Computed values

PET-MAD-S 1.6 (machine-learned potential) predicts that BeCdZnTe3 (No. 156) (remark: without LO-TO splitting) has a highest phonon wavenumber at q = 0 (without LO–TO splitting) of 457 cm^-1. HSE06 predicts that the (100) surface of FePd2Ni6 (No. 12) (10.2 Å film) (remark: doubtful: the run may have ended in a false, metastable or unconverged electronic or spin state) has a density of states N(E) averaged over approximately EF ± 0.2 eV of 0.276 states/eV per atom, a DOS spin polarization near EF of -21.85 % and a largest on-site spin moment of 3.549 μB. SevenNet-0 (machine-learned potential) gives MoAlSb (I4mm) (remark: without LO-TO splitting) a highest phonon wavenumber at q = 0 (without LO–TO splitting) of 265 cm^-1. rev-vdW-DF2 predicts that Sc2Bi2Se4TeS (No. 12) has a V/N of 27.1 Å³ per atom. PBEsol predicts that the (001) surface of FeAl (No. 74) (8.2 Å film) has a density of states N(E) averaged over approximately EF ± 0.2 eV of 0.879 states/eV per atom, a DOS spin polarization near EF of -38.39 % and a largest on-site spin moment of 2.113 μB. HSE12s predicts that a (10-11) film of Ta6Mo (about 8 Å thick ({653} on the underlying cubic axes), with V for the outermost Ta) (remark: doubtful: this k-mesh is coarse for a metal) has a work function φ of 4.09 eV. r²SCAN predicts that TiSe2O6 (No. 14) has a median of the optical transition energies of 6.651 eV. PBEsol gives Ag substituting for Mg in BaCa4Mg (P4/mmm) (1 in 4) a substitutional energy of -0.26 eV. SevenNet-0 (machine-learned potential) gives Hf3MnPd2 (No. 99) a V/N of 18.2 Å³ per atom. PBEsol gives the (010) surface of La2NiGaSi2 (No. 44) (6.3 Å film) an average nearest-neighbor distance of 2.536 angstrom, a distance between the top and bottom atomic planes of the slab of 4.294 angstrom and a shortest interatomic distance of 2.239 angstrom. HISS predicts that Ga4Al2PAs5 (No. 146) has a calculated largest spacing between adjacent energy levels near the Fermi level of 2.037 eV and a calculated highest occupied to lowest unoccupied eigenvalue gap of 2.037 eV. PBEsol predicts that MgLaRu (No. 189) has an elastic stiffness constant C33 of 117.2 GPa, an elastic stiffness constant C44 of 44.06 GPa, a ν_VRH of 0.369, a polycrystalline longitudinal elastic wave velocity vl of 3.937 km/s, a polycrystalline transverse sound velocity of 1.795 km/s and a θD^el of 217.4 K. HSE12s predicts that the (100) surface of MgTi2Pt2 (P4/mbm) (3.8 Å film) has a calculated electronic band gap of 0.00 eV. HISS gives Pt5Pd2Zn (No. 55) a density of states N(E) averaged over approximately EF ± 0.4 eV of 0.674 states/eV per atom. r²SCAN+rVV10 predicts that the point defect Bi_Rh in ZnRhF6 (No. 148) (1 in 4) has a total spin moment per cell of 4 μB and a largest on-site spin moment of 0.732 μB. HSE12s gives the point defect Li_Mn^{0} in LiZrMn2Se6 (No. 164) (30-atom cell) a total spin moment per cell of 15 μB and a largest on-site spin moment of 4.272 μB. r²SCAN+D3(BJ)-ATM predicts that the (11-20) surface of Mg2CdZnSe4 (No. 156) (8.3 Å film) has an ionization potential (IP) of 6.20 eV. r²SCAN+D3(BJ)-ATM predicts that the point defect Au_Nb^{0} in Zr2NbAu (No. 123) (32-atom cell, from the pure elements) has a defect formation energy of -0.78 eV. optB88-vdW gives the point defect Sr_Ca in Ca2Rh3Pt (No. 166) (1 in 8) a density of states N(E) averaged over approximately EF ± 0.4 eV of 0.852 states/eV per atom. LDA gives Ti2WP2 (P4/mbm) a V/N of 13.6 Å³ per atom. PBEsol gives MgNi6In5 (C2/m) an enthalpy of formation of -0.16 eV per atom. HSE06 predicts that the (100) surface of MgLaCuGa2 (No. 119) (6.4 Å film) has a calculated electronic band gap of 0.00 eV. r²SCAN gives Ba3SrIn2Ga2O10 (No. 1) a CBM effective mass of 0.29 m_e. r²SCAN predicts that TlCr5Se8 (No. 2) has an a-axis lattice constant of 3.667 angstrom, a lattice constant b of 9.087 angstrom and a c-axis lattice parameter of 9.648 angstrom. optB88-vdW gives HfTiInN (No. 164) a density of states N(E) averaged over approximately EF ± 0.2 eV of 0.422 states/eV per atom. PBEsol gives the point defect Cd_Zn (next to 3 S and 1 Se) in Zn3S2Se (No. 186) (1 in 24) a calculated largest spacing between adjacent energy levels near the Fermi level of 1.539 eV and a calculated highest occupied to lowest unoccupied eigenvalue gap of 1.539 eV. LDA gives a neutral As-on-In antisite (site 1 of 3) in In5Al2As7 (I-4m2) (28-atom cell, from the pure elements) (remark: doubtful: it includes the strain energy of another functional's geometry) a defect formation energy of 1.69 eV. r²SCAN gives Rb2In2As2O (No. 12) an a-axis lattice constant of 13.07 angstrom, a lattice constant b of 4.307 angstrom and a c-axis lattice parameter of 8.069 angstrom. PET-OMat-S (machine-learned potential) gives a neutral Ir-on-Ta antisite in TaNb2Ir (P42/mmc) (32-atom cell, from the pure elements) a defect formation energy of -0.04 eV. HSE06 gives Ge substituting for Si (next to 6 Co, 1 Fe and 6 Si) in FeCo3Si4 (R3) (1 in 16) (remark: doubtful) a total spin moment per cell of 12 μB. r²SCAN gives the point defect Lu_Ba in cubic BaFeO3 (No. 221) (1 in 8) (remark: doubtful) a DOS spin polarization near EF of 5.85 %. PET-OMat-S (machine-learned potential) gives the point defect Te_Pt in pyrite-type PtN2 (1 in 8) a substitutional energy of 3.17 eV.